Within rev-vdW-DF2, CH3OH(ads) → CH2OH(ads) + H(ads) on Me-amd-precovered (2.5 nm⁻²) Rh(111) (1.57 nm² cell, Me-amd: N,N'-dimethylacetamidinate) (remark: this method missed its lab check on clean surfaces' barriers; it binds differently on the clean surface; the clean surface's cell may differ in width) is found to have a transition-state energy relative to that on the clean surface, both referenced to the gas phase of 0.06 eV.
Within r2SCAN+rVV10//rev-vdW-DF2, NH3* → NH2* + H* on Cp-precovered Ru(10-15) (1.8 Cp/nm²) (1.69 nm² surface supercell) (remark: the same calculation in rev-vdW-DF2 missed its lab check on clean surfaces' barriers; the clean surface's cell may differ in width) is found to have a transition-state energy relative to that on the clean surface, both referenced to the gas phase of 0.32 eV.